Simulation summary

* CNi6Zn2 (P4/mmm, no. 123): DFT-r2SCAN calculated bandgap energy 0.0 eV
* AgMgPd2 (P4/mmm, no. 123), neutral point defect Ag(Mg), supercell size: 32 atoms: rev-vdW-DF2 average DOS within approximately ±0.4 eV of the Fermi level 0.369 states/eV per atom